Computed values

## copper zinc tin selenide (Cu2ZnSnSe4) (I-42m), +1% biaxial strain in the (100) plane
GGA-PBE results
energy relative to the unstrained cell: 0.932 meV/atom
mean in-plane stress, positive in tension: 0.630 GPa

## In2SeS (P-6m2), +1.5% biaxial strain in the (0001) plane
PBEsol+D3(BJ) results
remark: doubtful: it includes the strain energy of another functional's geometry
energy relative to the unstrained cell: 11.39 meV/atom

## lithium titanium oxide (Li2TiO3) (C2/c), -2.4% biaxial strain in the (001) plane
rigid-ion Morse (force field) results
energy relative to the unstrained cell: 9.301 meV/atom
mean in-plane stress, positive in tension: -7.310 GPa

## 4H-SiC, -2.4% uniaxial strain along [0001]
revPBE results
energy relative to the unstrained cell: 10.34 meV/atom
uniaxial stress, positive in tension: -12.95 GPa